Calculated properties

aqueous reaction of water with the SiO2 model cluster SiF3-OSiH3 that breaks the Si–O bond, no additional explicit waters, 1 M etchant, associative pathway by r2SCAN-D4/SMD//B3LYP-D4 (remark: this method missed its lab check) → Gibbs energy of the product complex relative to the separated reactants (25 °C) 17.1 kJ/mol
aqueous Si-Ge scission with NH2O⁻ as the etching species (SiH2(OH)-GeH3 cluster for SiGe), 1 M etchant, 3 more waters treated explicitly, associative channel by r2SCAN-D4/SMD//B3LYP-D4 (remark: this method missed its lab check) → Gibbs energy of the product complex relative to the separated reactants (25 °C) -92.4 kJ/mol
the aqueous cleavage of the Hf-O bond of Hf(OH)3-OZr(OH)3 (a cluster model of doped or mixed HfO2) by HF2⁻, 3 further explicit waters, etchant at 1 mol/L, a path on which the metal first binds the new group by ωB97M-V/SMD//B3LYP-D4 (remark: this method missed its lab check; includes the metal's uptake of water; the metal may hold too few waters; forms with a further bridge, which can be much lower, were left out) → Gibbs energy of the product complex relative to the separated reactants (25 °C) -155.7 kJ/mol
neutral hydrolysis of the B–O bond of the borosilicate glass model cluster B(OH)2–OSi(OH)3 in water, microsolvated by 2 additional waters, in pure water, associative channel by LC-ωPBE-D3(BJ)/SMD//B3LYP-D4 (remark: this method missed its lab check) → Gibbs energy of the product complex relative to the separated reactants (25 °C) 13.1 kJ/mol
aqueous cleavage of the Ge-Si bond of Ge(OH)2-Si on an edge of a ten-atom cage cut from silicon and capped with H, as on a (100) face, with Si elsewhere (a cluster model of SiGe) by HF2⁻, 1 M etchant, 3 more waters treated explicitly, associative channel by ωB97M-V/SMD//B3LYP-D4 (remark: this method missed its lab check) → Gibbs energy of the product complex relative to the separated reactants (25 °C) 0.3 kJ/mol
wet chemical oxidation of the Ge-Si bond in SiGe (cluster model GeH2(SiH3)-SiH3) by aqueous H2O2, explicit solvation by 6 extra waters, 1 molar etchant, oxidation in more than one elementary step by PBE0-D3(BJ)/SMD//B3LYP-D4 (remark: this method missed its lab check) → Gibbs energy of the product complex relative to the separated reactants (25 °C) -373.6 kJ/mol
Si-Si cleavage by HF2⁻(aq) in SiGe modeled as the Si(OH)3-Si(SiH3)2GeH3 cluster, 1 M etchant, 3 more waters treated explicitly, associative channel by r2SCAN-D4/SMD//B3LYP-D4 (remark: this method missed its lab check) → Gibbs energy of the product complex relative to the separated reactants (25 °C) -98.8 kJ/mol
Ge–O bond cleavage in GeH2(SiH3)-OH (a cluster model of SiGe) by HF in aqueous solution, 1 M etchant, 3 more waters treated explicitly, associative channel by r2SCAN-D4/SMD//B3LYP-D4 (remark: this method missed its lab check) → Gibbs energy of the product complex relative to the separated reactants (25 °C) 12.7 kJ/mol
Si–N bond cleavage in the silicon nitride cluster model Si(NHSiH3)(OH)2-NHSiH3 by F⁻ with NH4⁺ in aqueous solution, microsolvated by 3 additional H2O, c(preassociated etchant) = 1 mol/L, associative path by ωB97M-V/C-PCM//B3LYP-D4 (remark: this method missed its lab check) → Gibbs energy of the product complex relative to the separated reactants (25 °C) -5.4 kJ/mol
the aqueous cleavage of the Si-N bond of SiF3-NHSi(NH2)3 (a cluster model of silicon nitride) by water, 3 further explicit waters, in pure water, associative path by ωB97M-V/C-PCM//B3LYP-D4 (remark: this method missed its lab check) → Gibbs energy of the product complex relative to the separated reactants (25 °C) -41.2 kJ/mol
Si-Si bond cleavage in Si(OH)3-SiH2F (a cluster model of silicon) by OH⁻ in aqueous solution, 1 M etchant, 3 more waters treated explicitly, associative channel by ωB97M-V/SMD//B3LYP-D4 (remark: this method missed its lab check) → Gibbs energy of the product complex relative to the separated reactants (25 °C) -140.1 kJ/mol
wet chemical oxidation of the Si-Ge bond in SiGe (cluster model SiH(GeH3)(OH)-GeH3) by aqueous H2SO5, multi-step oxidation pathway, 3 extra explicit waters, 1 mol L⁻¹ pre-associated etchant by PBE0-D3(BJ)/SMD//B3LYP-D4 (remark: this method missed its lab check) → Gibbs energy of the product complex relative to the separated reactants (25 °C) -433.3 kJ/mol